Simulation summary

formula & space group & case & method & remark & result \\
\hline
melt-quenched amorphous InGaZnO4 (quench rate 3 K/ps) & - & O atom (bonded to 2 Ga and 1 Zn at 1.82 to 1.93 Å), defect-free, quenched sample 2 & HSE06 on r2SCAN geometries & such values missed their lab check; a learned potential made the glass & C_Q (e²qQ/h) of ¹⁷O 5.15 MHz \\
L12 ZrIr3 & Pm-3m & r2SCAN structure & r2SCAN+SOC + Boltzmann transport with a constant mean free path & the same calculation in r2SCAN missed its lab check & apparent carrier conc. n_Hall at 295 K (from magnitude of avg. RH) 3.78 ×10²² cm⁻³; Hall mobility μH at 295 K per nanometer of mean free path 1.87 cm²/Vs \\
adatom of silicon on the (111)-oriented molybdenum surface & - & 1.9 Si atoms/nm², most stable site & RPBE on rescaled rev-vdW-DF2 geometries & the same calculation in rev-vdW-DF2 missed its lab check on pure metals & adsorption energy (Si taken from solid Si, negative if exothermic) -1.58 eV \\
ZrO2:Sr (3.12 cat%) in the monoclinic P21/c phase with compensating V_O on 1.56% of sites & - & clamped to the polar phase's (001) plane at -2% biaxial strain, in its own lowest orientation, one quasi-random Zr31SrO63 cell & DFT (r2SCAN) & not checked against measurements & relative energy (polar Pca2_1 film = 0) -27.1 meV per formula unit \\
ligand loss from Al(N(CH3)2)2Cl* to give Al(N(CH3)2)Cl* and N(CH3)2* on aluminum-terminated γ-TiAl(110) & - & - & rev-vdW-DF2 & this method missed its lab check & activation barrier relative to the adsorbed reactant 0.83 eV; saddle-point energy with respect to the gaseous reactant -2.01 eV \\
gallium zinc oxide (amorphous, 5 Ga per 1 Zn) & - & Ga atom (bonded to 4 O; 3.61 Å from the defect) at an O vacancy holding one H (charge -1; as H on metal; the missing O was bonded to 2 Ga and 2 Zn; nearest metals Ga at 1.4 Å, Ga at 1.7 Å, Ga at 2.1 Å, Ga at 3.0 Å and Ga at 3.6 Å) & DFT (r2SCAN) & such values missed their lab check; a learned potential made the glass; metals trap two of the electrons, and in HSE06 such forms are almost never as stable as charge +1; the sign means little, as η is near 1 & ⁷¹Ga QCC (C_Q) 7.2 MHz; quadrupole asymmetry parameter η 0.99 \\
gaseous Ti(CF3)Cl3 & - & name: trichloro(trifluoromethyl)titanium & B2GP-PLYP-D3(BJ)//ωB97X-D3(BJ) & not checked against measurements & ionisation energy (vertical) 11.13 eV; adiabatic ionization potential with rearrangement of the cation 10.16 eV; EA_vert 2.34 eV; adiabatic EA 2.92 eV; anion vertical detachment energy 3.35 eV \\
Ge-H bond cleavage in Ge(SiH3)F2-H (SiGe cluster model) by aqueous OH⁻ & - & 3 further explicit waters, etchant at 1 mol/L, associative path & LC-ωPBE-D3(BJ)/SMD//B3LYP-D4 & this method missed its lab check & ΔG of the first intermediate (adduct) vs. separated reactants at 25 °C -47.0 kJ/mol; Gibbs free energy of the second intermediate (bond cleaved, new group on the central atom) relative to the separated reactants at 25 °C 85.3 kJ/mol; ΔG(separated reactants → H-transfer TS3) at 25 °C 87.3 kJ/mol; free energy of the product complex with respect to the isolated reactants at 25 °C -67.7 kJ/mol \\
gas-phase reaction Y(dmp)3 → Y(dmp)2 + dmp & - & dmp: 3-dimethylaminopropyl & PBE0-D3(BJ) & not checked against measurements; the functionals disagree widely & bond dissociation enthalpy (BDE) at 298 K 319.6 kJ/mol; entropy of reaction, ΔS_rxn (T = 298 K, P = 1 bar) 233 J/(mol K) \\
an isolated pair of neutral Ne and Zr atoms & - & lowest electronic state found, the interaction energy over the bare nuclei's repulsion & scalar-relativistic r2SCAN & not checked against measurements; r2SCAN's free Zr atom has a configuration that isn't the lowest in CCSD(T) & ratio of the interatomic potential to the unscreened nuclear Coulomb repulsion at 2.4 Å 8.12e-05; ratio of the interatomic potential to the unscreened nuclear Coulomb repulsion at 2.6 Å 3.87e-05; ratio of the interatomic potential to the unscreened nuclear Coulomb repulsion at 2.8 Å 1.74e-05 \\
(100) silicon with a 2×1 dimer reconstruction and every dimer atom singly H-terminated & - & etch step (*Si)2(*SiH)SiF + HF(g) → (*Si)(*SiH)SiF2 + *SiH (HF breaking the Si-Si back bond; doped with As; As in place of a subsurface Si, two bonds from the site), 1.18 nm² cell & RPBE//r2SCAN+rVV10 & r2SCAN+rVV10 missed its lab check on barriers; a lower path may exist; a state is metallic, and so sensitive to the k-mesh; for very heavy doping, and the dopant's effect is uncertain by about 0.1 eV & energy barrier from the adsorbed reactants to the transition state 1.67 eV; transition-state energy relative to the separated reactants 1.60 eV; reverse barrier 1.84 eV \\
formation of [CeF2(H2O)6]⁺ from [CeF(H2O)7]²⁺ and F⁻ in water with loss of H2O & - & - & r2SCAN-D4/SMD//B3LYP-D4 with no outer waters & the same calculation in ωB97M-V/SMD missed its lab check; the method's mean absolute error on like measurements is 8.8 log units; Ce's f orbital was held fixed, which can move it by several kJ/mol & common logarithm of the equilibrium binding constant at 25 °C 16.5 \\
hydroxylated (-111) face of monoclinic-phase HfO2 bearing 2.3 terminal and 2.3 bridging OH groups per square nanometer & - & surface O atom (bonded to H and Hf, and to Al of the adsorbate; 0.1 Å above the adsorbate-free surface's top heavy atom) beside the adsorbed product of the step O-H* + AlEt3 → O-AlEt2* + C2H6, coverage 0.76 per nm² & r2SCAN on r2SCAN+rVV10 geometries & the product may have lower forms & initial-state Bader charge of O (no core hole) -1.41 e; Bader atomic charge q(O) in the core-hole final state, hole charge counted -0.88 e \\
beta-Ga2O3 & C2/m & Mg on Ga's site next to interstitial H, charge 0, at a 6-fold site of Ga, C1 symmetry, local vibrational mode: the 2nd highest of 2, a bend or wag of H across its bond to O & PBEsol at r2SCAN's lattice & - & vibrational frequency in the harmonic approximation 1194 cm⁻¹ \\
reaction Ta((CH3)3CN)(N(CH3)2)2(NH3)* → Ta((CH3)3CN)(HN(CH3)2)(N(CH3)2)(NH2)* on N-terminated ε-TaN(10-11) & - & - & optB88-vdW//rev-vdW-DF2 & this method puts whole depositions too far uphill & ΔEr (each adsorbed species calculated separately) -0.28 eV \\
OH⁻-mediated Si–N bond breaking in the Si(NHSiH3)F2-NHSiH3 cluster model of silicon nitride in water & - & 3 further explicit waters, etchant at 1 mol/L, associative path & LC-ωPBE-D3(BJ)/SMD//B3LYP-D4 & this method missed its lab check; ωB97M-V's Si-N barriers are far below those from measured etch rates & Δ‡G at 25 °C (greatest increase from the reactants or any preceding local minimum) 52.1 kJ/mol; log10 of the reaction rate per bond in 1/s from the Eyring equation at 25 °C with 1 M etchant 3.7 \\
gaseous Sn(hmds)⁻ & - & triplet, anion of: (bis(trimethylsilyl)amido)tin & B2GP-PLYP-D3(BJ)//ωB97X-D3(BJ) & the singlet is spin-contaminated, so the true gap is probably about twice this & Eel(S = 0) − Eel(S = 1) 0.22 eV \\
a-SiCN:H with 21 at.% H (modeled as Si46N32C26H28) & - & reaction Si-N + HF → Si-F + H-N of one molecule with one Si-N bond, at one 1.77 Å bond picked for a low transition state, with the attacked Si bonded to 1 H and 3 N, and the leaving N to 3 Si at angles of 113° and 116° to the bond & rev-vdW-DF2 on r2SCAN+rVV10 geometries & not checked against measurements; the glass is a bond-switching model; this glass's gap and easiest reactions may be those of defects & pre-reaction complex (PRC) formation energy from the free gas molecule and the empty glass host -0.42 eV \\
ZB GaN containing 33.3% calcium and 16.7% tantalum (cation basis) & - & stress-free, one quasi-random Ga24Ca16Ta8N48 cell & DFT (PBEsol) & not checked against measurements & relative energy (wurtzite phase = 0) 46.6 meV per formula unit \\
MeCp* layer on Rh(211) & - & 1.07 nm² cell & rev-vdW-DF2 & not checked against measurements & average formation energy per adsorbate with respect to CH4 and H2 gases, 0.9 adsorbates/nm² 3.87 eV; average formation energy per adsorbate with respect to CH4 and H2 gases, 1.9 adsorbates/nm² 3.94 eV; average formation energy per adsorbate with respect to CH4 and H2 gases, 2.8 adsorbates/nm² 4.21 eV \\
indium zinc oxide (amorphous, 2 In per 1 Zn) & - & In atom (bonded to 5 O; to 6 O without the defect; 3.78 Å from the defect) at an O vacancy holding one H (charge -1; as H on metal; the missing O was bonded to 3 In; nearest metals In at 2.0 Å, In at 2.0 Å, In at 2.2 Å, In at 3.3 Å and In at 3.8 Å) & DFT (r2SCAN) & such values missed their lab check, which had only other elements; a learned potential made the glass; the structure isn't a minimum in HSE06; it may ionize in a larger cell; metals trap two of the electrons, and in HSE06 such forms are almost never as stable as charge +1; includes a lasting rearrangement of the glass & ¹¹⁵In quadrupolar coupling constant C_Q -312 MHz; quadrupole asymmetry parameter η 0.75 \\
gas-phase EI fragmentation OsO2F2 + e⁻ → [OsOF2]⁺ + O + 2e⁻ & - & - & CCSD(T)//ωB97X-D3(BJ) & not checked against measurements; some of this molecule's thresholds have a large triples correction & thermochemical threshold Eth(0 K) 14.58 eV \\
rearranged F-containing amorphous Al2O3 after replacement of 3.6 O/nm² with 2 F each & - & removal of one surface atom as AlF3(g), 1.11 nm² cell & RPBE//r2SCAN+rVV10 & not checked against measurements; a rebuilt layer, which a real surface needn't reach; an upper bound; one patch of a glass that a learned potential made & E_removal (easiest site found, any ligands from the surface) 1.76 eV \\
slab model of the orthorhombic Pca21 ZrO2 (110) surface (free-standing, 8 cation layers) & - & polar axis c, with 2 H2O taken up on each face per 37 Å² cell & one-shot HSE06 on r2SCAN+rVV10 orbitals and geometries & not checked against measurements & ΔE vs. bulk m-phase (P21/c) and free H2O at 0 K 81.7 meV per cation; total energy of the corresponding bulk phase relative to the bulk m-phase (P21/c) 62.4 meV per cation \\
amorphous HfAl2O5 with one added Mo atom & - & charge 0, mean over cells' lowest sites & PBEsol on r2SCAN geometries & not checked against measurements; a learned potential made the glass; the glass settled further in some cells; this method may prefer other sites & formation energy in the Mo-rich limit (bulk Mo reference) 4.40 eV; E_sol vs. isolated Mo atom -2.72 eV \\
wurtzite ZnO & P63mc & Ti on Zn's site next to a vacancy of Zn, in the lowest form on its migration path & DFT (r2SCAN) & a rival form or path lies close; not checked against measurements & minimum principal component of the elastic dipole tensor for q = 0 (positive = expansive) 1.0 eV; intermediate principal elastic dipole component, charge 0 (sign convention: positive = expansive) 3.0 eV; P1 in the 0 charge state (elastic dipole principal values ordered P1 ≥ P2 ≥ P3, positive for dilatation of the crystal) 3.8 eV \\
InGaZnO4 (R3m) with [Ti_Ga] = 4.9×10²⁰ cm⁻³ (4% of all Ga sites) & - & crystal with Ga and Zn in separate layers, periodic array of neutral dopants, at the undoped r2SCAN lattice, no spin-orbit coupling & TASK on r2SCAN geometries & not checked against measurements & rigid-band EF − E_CBM of the pure host at equal electron concentration 0.714 eV; rigid-band DOS at EF of the host at the same n-type carrier concentration 1.2e+21 per eV per cm³ \\
B-substituted AlN in the layered hexagonal phase, kept flat, with B at 16.7% cation-site occupancy & - & clamped to the wurtzite phase's (0001) plane at 0% biaxial strain, one quasi-random Al40B8N48 cell & DFT (r2SCAN) & not checked against measurements & energy difference from the wurtzite film, E − E_film(wurtzite) 358.9 meV per formula unit \\
Bernal-stacked bilayer BN in the parallel Ab Bc configuration & - & under a vertical pressure of 1 GPa, sites lettered from the bottom, anions in capitals & r2SCAN+rVV10 & not checked against measurements & valence-band maximum (VBM) at K vs. vacuum above the slab -5.959 eV; share of the VBM partial charge density in layer 1 from the bottom 100 %; share of the VBM partial charge density in layer 2 from the bottom 0.00 %; CBM energy at the M point referenced to the top-surface vacuum level -0.884 eV; projected weight of the lowest-energy conduction band state on layer 1 from the bottom 37 %; projected weight of the lowest-energy conduction band state on layer 2 from the bottom 63 % \\
3-atom Ti cluster on bare TiN(111), ending in Ti & - & lowest form found, unreacted with the surface & DFT (PBEsol) & the same calculation in r2SCAN+rVV10 missed its lab check; includes a change of the slab's own moment; the slab's magnetism may be an artefact & −E_form per atom of the adsorbed cluster, relative to isolated adatoms (positive = stable) 0.40 eV; ΔE for detaching one adatom to infinite separation on the surface 0.75 eV; formation energy per metal atom (reference: bulk metal) 0.47 eV; energy released per atom on forming the adsorbed cluster from free gas-phase atoms (positive if exothermic) 5.35 eV \\
gas-phase reaction BiH2(OtBu) → BiH2(OH) + Me2C=CH2 & - & - & transition-state theory on ωB97M(2)//PBE0-D3(BJ) & not checked against measurements & log10[k∞(200 °C)/s⁻¹] -12.7; log10[k∞(300 °C)/s⁻¹] -8.1; log10[k∞(400 °C)/s⁻¹] -4.9 \\
lanthanum and tantalum co-doped tetragonal-phase HfO2 (P42/nmc), at 3.12% and 3.12% of cation sites, respectively & - & stress-free, one quasi-random Hf30LaTaO64 cell & DFT-LDA & the same calculation in r2SCAN+rVV10 missed its lab check; the tetragonal cell is distorted, and is tetragonal only on average; functionals disagree widely & orientationally averaged static dielectric constant, clamped cell 32.9; ε_min^S (static, smallest principal value) 22.0; intermediate principal clamped static permittivity ε^S 35.5; maximum principal value of the clamped static dielectric tensor (constant strain) 41.2 \\